First-principles data

formula & space group & method & result \\
\hline
Sr$_2$CaLaIr & P4/mmm & r2SCAN & Re ε$_r$ at 633 nm wavelength -1.6; dielectric loss factor ε″ at 633 nm wavelength 11 \\
yttrium metaphosphate & C222$_1$ & r2SCAN & calculated bandgap 6.41 eV \\
Sr$_2$YbI$_6$ & P$\bar{3}$1m & r2SCAN+rVV10 & V$_{zz}$(I) 15.6 ×10²¹ V/m²; EFG asymmetry parameter η at the I site 0.98; I quadrupolar coupling constant C$_Q$ (absolute value) 260 MHz; highest zero-field quadrupole resonance frequency of the I nuclei 68.9 MHz \\
Sr$_3$Cu$_2$Si$_3$ & Cmcm & r2SCAN & density of states at the Fermi level 0.51 per eV per atom \\